aluminum arsenide, arsenic-site oxygen, q = +1, O relaxed off-site, no electron–phonon scattering, defect density 1e20 cm⁻³ by PBEsol (partly with r2SCAN force constants) + T-matrix and Boltzmann transport (remark: the same calculation in r2SCAN missed its lab check on dopants that give free carriers; the defect's scattering is probably a little low) → average phonon-defect relaxation rate 1/τ at 0.5 THz, force-constant change only 0.046 ns⁻¹, average phonon-defect relaxation rate 1/τ at 1 THz, force-constant change only 1.0 ns⁻¹, average phonon-defect relaxation rate 1/τ at 1.5 THz, force-constant change only 9.9 ns⁻¹, average phonon-defect relaxation rate 1/τ at 2 THz, force-constant change only 65 ns⁻¹, average phonon-defect relaxation rate 1/τ at 3 THz, force-constant change only 100 ns⁻¹, average phonon-defect relaxation rate 1/τ at 4 THz, force-constant change only 120 ns⁻¹
alpha-alumina, oxygen-site carbon, in the q = -2 charge state by r2SCAN meta-GGA → Bader atomic charge at a single Al site (distance to defect centre: 0.4 Å) 2.44 e, average net Bader charge of 2 oxygen atoms at a distance of 1.7 Å from the defect centre -1.69 e, Bader atomic charge at a single O site (distance to defect centre: 2.2 Å) -1.68 e, Bader atomic charge at a single Al site (distance to defect centre: 2.3 Å) 2.48 e, Bader atomic charge at a single Al site (distance to defect centre: 2.5 Å) 2.45 e, average net Bader charge of 2 oxygen atoms at a distance of 2.6 Å from the defect centre -1.70 e